Pb2Sn4CdHgTe8 (Fmmm) / DFT (LDA) (remark: doubtful: it includes the strain energy of another functional's geometry) / energy of mixing ΔE$_{mix}$ (reference states: PbSn$_2$HgTe$_4$ and PbSn$_2$CdTe$_4$, both in space group Pmmm) -0.355 meV/atom